First-principles data

Q: What does PBE0-D3(BJ)/SMD//B3LYP-D4 give for the acid hydrolysis of the Si–Si bond in the silicon cluster model SiH(OH)<sub>2</sub>-SiH<sub>3</sub> by H<sub>3</sub>O⁺ in aqueous solution (3 further explicit waters, etchant at 1 mol/L, direct path with no adduct) (remark: this method missed its lab check; probably too high, as the hydronium must stay beside the bond)?
A: The free energy of the pre-reaction complex with respect to the isolated reactants at 25 °C is 22.7 kJ mol⁻¹, the G(TS) − G(separated reactants) at 25 °C for forming Si-O, breaking Si-Si and transferring 3 H is 139.5 kJ mol⁻¹ and the free energy of the product complex with respect to the isolated reactants at 25 °C is -58.7 kJ mol⁻¹.

Q: What does PBE0-D3(BJ)/SMD//B3LYP-D4 give for the cleavage of the Sc–N bond by aqueous OH⁻ in the Sc(OH)F(H<sub>2</sub>O)-NHSc(OH)<sub>2</sub>(H<sub>2</sub>O) cluster model of ScN (3 further explicit waters, etchant at 1 mol/L, hydrolysis) (remark: this method missed its lab check; includes the metal's uptake of water; the metal may hold too few waters; forms with a further bridge, which can be much lower, were left out)?
A: The free energy of the pre-reaction complex with respect to the isolated reactants at 25 °C is -74.8 kJ mol⁻¹, the Gibbs free energy of the TS relative to separated reactants, Sc-N cleavage with H transfer, at 25 °C is -26.2 kJ mol⁻¹ and the free energy of the product complex with respect to the isolated reactants at 25 °C is -128.7 kJ mol⁻¹.

Q: What does PBE0-D3(BJ)/SMD//B3LYP-D4 give for the aqueous Ge–O bond-breaking reaction between H2O and Ge(OH)F<sub>2</sub>-OSiH<sub>3</sub> (a molecular model of the oxide of SiGe) (3 further explicit waters, in pure water, associative path) (remark: this method missed its lab check)?
A: The free energy of the pre-reaction complex with respect to the isolated reactants at 25 °C is 12.2 kJ mol⁻¹, the Gibbs free energy at 25 °C of adduct intermediate Int1 referenced to the infinitely separated reactants is -8.4 kJ mol⁻¹, the G(TS2) − ΣG(isolated reactants) for the Ge–O bond-forming step at 25 °C is 11.0 kJ mol⁻¹, the G(INT2, adduct) − G(separated reactants) at 25 °C is 2.2 kJ mol⁻¹, the Gibbs energy ΔG at 25 °C of the third intermediate (an adduct) referenced to infinitely separated reactants is 18.8 kJ mol⁻¹ and the ΔG(INT4) vs. separated reactants (adduct, 25 °C) is 17.1 kJ mol⁻¹.

Task: estimate the PBE0-D3(BJ)/SMD//B3LYP-D4 result for H<sub>3</sub>O⁺-assisted B–O bond scission by aqueous H<sub>3</sub>PO<sub>4</sub> in the B(OH)F–OSi(OH)<sub>3</sub> cluster model of borosilicate glass (3 further explicit waters, etchant at 1 mol/L, its parts already together, associative path) (remark: this method missed its lab check).
Answer: free energy of the pre-reaction complex with respect to the isolated reactants at 25 °C 16.2 kJ mol⁻¹, ΔG<sub>TS1</sub> relative to the sum of the isolated reactants (B–O bond making, T = 25 °C) 38.3 kJ mol⁻¹, ΔG<sub>IM</sub> relative to the sum of the isolated reactants (adduct intermediate, T = 25 °C) 17.5 kJ mol⁻¹, free-energy change from the separated reactants to the second transition state (B–O bond scission accompanied by hydrogen transfer) at 25 °C 52.9 kJ mol⁻¹ and free energy of the product complex with respect to the isolated reactants at 25 °C 33.2 kJ mol⁻¹

Q: What does LC-ωPBE-D3(BJ)/SMD//B3LYP-D4 give for aqueous-phase Si–N bond cleavage by H2O in the silicon nitride model cluster Si(OH)<sub>3</sub>-NHSi(NH<sub>2</sub>)<sub>3</sub> (3 further explicit waters, in pure water, associative path) (remark: this method missed its lab check)?
A: The free energy of the pre-reaction complex with respect to the isolated reactants at 25 °C is 1.2 kJ mol⁻¹, the G<sub>rel</sub> of the Si–O bond-forming, H-transfer transition state TS1 (25 °C, zero at separated reactants) is 64.2 kJ mol⁻¹, the Gibbs free energy at 25 °C of adduct intermediate Int1 referenced to the infinitely separated reactants is 38.8 kJ mol⁻¹, the relative free energy of the second transition structure (H transfer) at 25 °C, with the sum of the isolated reactants set to zero is 71.6 kJ mol⁻¹, the G(INT2, adduct) − G(separated reactants) at 25 °C is 21.4 kJ mol⁻¹ and the Gibbs free energy of TS3 (Si-N bond cleavage) relative to the separated reactants at 25 °C is 25.8 kJ mol⁻¹.

Q: What does ωB97M-V/C-PCM//B3LYP-D4 give for aqueous-phase oxidation by peroxyacetic acid of the Si-Si bond in silicon modeled as a Si(OH)<sub>3</sub>-SiH(SiH<sub>3</sub>)<sub>2</sub> cluster (3 further explicit waters, etchant at 1 mol/L, multistep oxidation) (remark: this method missed its lab check)?
A: The free energy of the pre-reaction complex with respect to the isolated reactants at 25 °C is 20.3 kJ mol⁻¹, the G<sub>rel</sub> of the Si–O bond-forming, H-transfer transition state TS1 (25 °C, zero at separated reactants) is 72.9 kJ mol⁻¹, the Gibbs free energy at 25 °C of adduct intermediate Int1 referenced to the infinitely separated reactants is 63.9 kJ mol⁻¹, the G(INT2, adduct) − G(separated reactants) at 25 °C is 48.2 kJ mol⁻¹, the free-energy level of the third transition state relative to the separated reactants, Si-O bond making with Si-Si and O-O scission and H transfer, 25 °C is 76.3 kJ mol⁻¹ and the free energy of the product complex with respect to the isolated reactants at 25 °C is -518.4 kJ mol⁻¹.

Q: What does r2SCAN-D4/SMD//B3LYP-D4 give for the HF-mediated oxidation of the Si-Si linkage of cluster SiH(OH)<sub>2</sub>-SiH<sub>3</sub> (silicon model) by peracetic acid in H2O (3 further explicit waters, etchant at 1 mol/L, its parts already together, multistep oxidation) (remark: this method missed its lab check)?
A: The free energy of the pre-reaction complex with respect to the isolated reactants at 25 °C is 6.9 kJ mol⁻¹, the Gibbs free energy at 25 °C of adduct intermediate Int1 referenced to the infinitely separated reactants is 46.8 kJ mol⁻¹, the G(INT2, adduct) − G(separated reactants) at 25 °C is 27.6 kJ mol⁻¹, the Gibbs energy of the third transition state relative to the separated reactants (2 Si-O bonds form, Si-Si breaks and O-O breaks, 25 °C) is 26.0 kJ/mol and the free energy of the product complex with respect to the isolated reactants at 25 °C is -525.9 kJ mol⁻¹.

Task: estimate the DLPNO-CCSD(T)/CBS//B3LYP-D4 plus ωB97M-V/SMD solvation result for water attack on cluster-modeled SiGe (GeH<sub>2</sub>(SiH<sub>3</sub>)-SiH<sub>3</sub>) with Ge-Si bond rupture in aqueous solution (no further explicit waters, etchant at 1 mol/L, direct path with no adduct) (remark: this method missed its lab check).
Answer: free energy of the pre-reaction complex with respect to the isolated reactants at 25 °C 10.7 kJ mol⁻¹, Gibbs free energy of the transition state (Ge–O formation, Ge–Si cleavage and H transfer) relative to the separated reactants at 25 °C 230.1 kJ mol⁻¹ and free energy of the product complex with respect to the isolated reactants at 25 °C 29.3 kJ mol⁻¹

Q: What does LC-ωPBE-D3(BJ)/SMD//B3LYP-D4 give for the Ti–O scission reaction between HCl and a water-solvated titanium silicate cluster (Ti(OH)<sub>3</sub>-OSi(OH)<sub>3</sub>) (3 further explicit waters, etchant at 1 mol/L, its parts already together, a path on which the metal first binds the new group) (remark: this method missed its lab check; includes the metal's uptake of water; the metal may hold too few waters; forms with a further bridge, which can be much lower, were left out)?
A: The free energy of the pre-reaction complex with respect to the isolated reactants at 25 °C is -29.3 kJ mol⁻¹, the relative free energy of the second transition structure (H transfer) at 25 °C, with the sum of the isolated reactants set to zero is 2.3 kJ mol⁻¹, the relative free energy of the bond-intact second intermediate bearing a new non-aqua ligand on the metal (25 °C, sum of isolated reactants set to zero) is -5.8 kJ mol⁻¹ and the free energy of the product complex with respect to the isolated reactants at 25 °C is -8.2 kJ mol⁻¹.

Q: What does LC-ωPBE-D3(BJ)/SMD//B3LYP-D4 give for the wet-etch reaction in which aqueous F⁻ breaks the Si-Si bond of silicon modeled as a Si(OH)<sub>3</sub>-SiH<sub>2</sub>SiH<sub>3</sub> cluster (3 further explicit waters, etchant at 1 mol/L, associative path) (remark: this method missed its lab check)?
A: The free energy of the pre-reaction complex with respect to the isolated reactants at 25 °C is 15.9 kJ mol⁻¹, the ΔG<sub>TS1</sub> relative to the sum of the isolated reactants (Si–F bond making, T = 25 °C) is 48.2 kJ mol⁻¹, the Gibbs free energy at 25 °C of adduct intermediate Int1 referenced to the infinitely separated reactants is 28.0 kJ mol⁻¹, the Gibbs free energy ΔG at 25 °C of the second transition state, in which the Si–Si bond breaks, referenced to infinitely separated reactants is 60.8 kJ mol⁻¹, the Gibbs free energy of the second intermediate (bond cleaved, new group on the central atom) relative to the separated reactants at 25 °C is 37.8 kJ mol⁻¹ and the ΔG(TS3, H transfer) vs. separated reactants at 25 °C is 42.5 kJ mol⁻¹.

Task: estimate the PBE0-D3(BJ)/SMD//B3LYP-D4 result for the aqueous cleavage of the Si-O bond of Si(CH3)(OH)2-OSiH3 (a cluster model of a low-k organosilicate) by OH⁻ (1 further explicit water, etchant at 1 mol/L, associative path) (remark: this method missed its lab check; with so few waters the separated reactants lie too high, so the etchant seems too reactive).
Answer: free energy of the pre-reaction complex with respect to the isolated reactants at 25 °C -26.7 kJ mol⁻¹, G<sub>rel</sub> of the Si–O bond-forming, H-transfer transition state TS1 (25 °C, zero at separated reactants) 31.4 kJ mol⁻¹, ΔG<sub>IM</sub> relative to the sum of the isolated reactants (adduct intermediate, T = 25 °C) 7.4 kJ mol⁻¹, ΔG<sub>TS2</sub> relative to the free reactants (Si-O breaking, T = 25 °C) 10.8 kJ mol⁻¹ and free energy of the product complex with respect to the isolated reactants at 25 °C -31.7 kJ mol⁻¹

Task: estimate the ωB97M-V/SMD//B3LYP-D4 result for the breaking of the Ga-O bond in a cluster model of Ga<sub>2</sub>O<sub>3</sub>, Ga(OH)<sub>2</sub>(H<sub>2</sub>O)-OGa(OH)<sub>2</sub>(H<sub>2</sub>O), on reaction with HBr in the aqueous phase (3 further explicit waters, etchant at 1 mol/L, its parts already together, a path on which the metal first binds the new group) (remark: this method missed its lab check; includes the metal's uptake of water; the metal may hold too few waters; forms with a further bridge, which can be much lower, were left out).
Answer: free energy of the pre-reaction complex with respect to the isolated reactants at 25 °C -41.4 kJ mol⁻¹ and G<sub>rel</sub> of the Ga–Br bond-forming, H-transfer transition state TS1 (25 °C, zero at separated reactants) -29.8 kJ mol⁻¹